## one excess Ni atom in organosilicate low-k dielectric (SiCOH) with 1/4 of bridges as CH2, charge q = 0, average of all cells
r2SCAN meta-GGA results
remark: the glass is a bond-switching model
Bader charge of Ni at the start of migration: 0.34 e
total magnetic moment in the initial state of migration: 0.0 μ_B
dNN(Ni) in the initial state of migration: 1.59 Å
glass strain energy at the initial minimum of the migration path: 4.15 eV